Computed values

At the vdW-DF-cx level, the (010) surface of RbKLa2Te4 (C2/m) (4.7 Å film) shows a calculated energy band gap of 2.38 eV.